Calculated properties

## β-Ga2O3 in C2/m, vanadium (V, which isn't a vacancy) on Ga's site, charge 0, spin 1, on the Ga site with 6 O at a mean 2.00 Å, about Cs symmetry, nucleus: O with 2 Ga at 1.84 Å and 1 V at 1.95 Å, 1.95 Å from the atom with the most spin
HSE06 hybrid DFT results
¹⁷O A-tensor eigenvalue of smallest magnitude: 1.60 MHz
intermediate-magnitude principal value of the ¹⁷O hyperfine tensor: 3.54 MHz
largest-magnitude principal value of the ¹⁷O hyperfine tensor: 6.90 MHz
core-polarization contribution to the ¹⁷O isotropic hyperfine coupling constant: -0.91 MHz

## baddeleyite-type hafnia, La-S pair (La(Hf)–S(O)), charge 0, spin 1/2, on the O site with 3 Hf at a mean 2.08 Å, about C1 symmetry, nucleus: O with 3 Hf at 2.10 to 2.15 Å, 2.55 Å from the atom with the most spin
HSE06 hybrid DFT results
remark: this charge is never the stable one
¹⁷O A-tensor eigenvalue of smallest magnitude: -3.92 MHz
intermediate-magnitude principal value of the ¹⁷O hyperfine tensor: -4.20 MHz
largest-magnitude principal value of the ¹⁷O hyperfine tensor: -24.0 MHz
core-polarization contribution to the ¹⁷O isotropic hyperfine coupling constant: 5.29 MHz

## monoclinic zirconium dioxide in P21/c, F-F pair (F(O)–F(i)), charge -1, spin 1/2, on the O site with 3 Zr at a mean 2.09 Å, about C1 symmetry, nucleus: O with 4 Zr at 2.17 to 2.30 Å, 2.19 Å from the atom with the most spin
HSE06 hybrid DFT results
¹⁷O A-tensor eigenvalue of smallest magnitude: 5.59 MHz
intermediate-magnitude principal value of the ¹⁷O hyperfine tensor: -5.86 MHz
largest-magnitude principal value of the ¹⁷O hyperfine tensor: 7.06 MHz
core-polarization contribution to the ¹⁷O isotropic hyperfine coupling constant: 1.66 MHz